First-principles data

| formula | space group | functional | result |
|---|---|---|---|
| Mo4Te3 | R-3m | PBE+D3(BJ) | ρ 9.575 g cm⁻³; average distance from each atom to its closest neighbor 2.662 Å; unit-cell edge length a 3.241 Å; unit-cell edge length c 43.84 Å; mean first-shell distance ⟨R⟩ for the Mo site 2.667 Å |
| ScAlN$_2$ | P3m1 | LDA | m$_h$* (harmonic average over directions) 2.682 mₑ |